| compound | method | remark | hopping rate per path in the easiest direction at 25 °C [s⁻¹] | hopping rate per path in the easiest direction at 100 °C [s⁻¹] | hopping rate per path in the easiest direction at 250 °C [s⁻¹] | hopping rate per path in the easiest direction at 400 °C [s⁻¹] |
|---|---|---|---|---|---|---|
| atomic S on a single HfS2 sheet (1T polytype, isolated adatom) | transition-state theory on HSE06//r2SCAN+rVV10 with r2SCAN+rVV10's prefactor | the same calculation in r2SCAN+rVV10 missed its lab check on barriers | 49 | 9300 | 3.7e+06 | 1e+08 |